Simulation summary

| crystal | space group | case | experiment | functional | remark | effective mass of electrons [m_0] |
|---|---|---|---|---|---|---|
| triclinic C5H4N2O3Te2 | P-1, #2 | - | - | LDA | - | 1.57 |
| trigonal KAg3CdC6N6 | P312, #149 | +1% equibiaxial strain in (0001) | - | r2SCAN | - | 0.58 |
| calcium ferrite-type CaAl2O4 | Pnma | at 16 GPa | - | GLLB-SC | - | 0.87 |
| tetragonal Ra2Sr2SiGe | P-4m2, #115 | - | - | r2SCAN | doubtful: the gap is so narrow that the bands may be inverted | 0.20 |
| Zn3STe2 | P3m1 | - | - | GLLB-SC | - | 0.15 |
| monoclinic calcium aluminum niobium oxide Ca2AlNbO6 | C2/m, #12 | - | - | TASK | - | 1.26 |
| wolframite-type GaTaO4 | P2/c | +3% biaxial strain in the (001) plane | - | r2SCAN | - | 0.93 |
| Al5PSb4 | R3m | +1% biaxial strain in the (0001) plane | - | LDA | doubtful: the gap is so narrow that the bands may be inverted | 0.13 |
| orthorhombic C4H6O2 | Fdd2, #43 | - | - | HSE06+D3(BJ) | - | 1.61 |
| monoclinic magnesium hafnium zirconium nitride Mg2HfZrN4 | P2/m, #10 | +2% equibiaxial strain in (001) | - | r2SCAN | doubtful | 0.39 |
| monoclinic C10H4N4S4 | P21/c, #14 | - | - | rVV10 | - | 3.43 |
| orthorhombic magnesium vanadium oxide MgVO3 | Cmcm, #63 | -2% equibiaxial strain in (010) | - | PBEsol | doubtful | 2.27 |
| orthorhombic Mg3HgTeSe3 | Ima2, #46 | - | - | PBEsol | - | 0.13 |
| orthorhombic rubidium silver hafnium sulfide Rb2Ag2HfS4 | C222, #21 | - | - | PBEsol | - | 0.35 |
| triclinic Ga3AlP2SbAs | P1, #1 | - | - | PBEsol | doubtful: the gap is so narrow that the bands may be inverted | 0.09 |
| zinc-blende ZnTe | - | - | electron mass = 0.122 m_e (cubic) | PBEsol | - | 0.09 |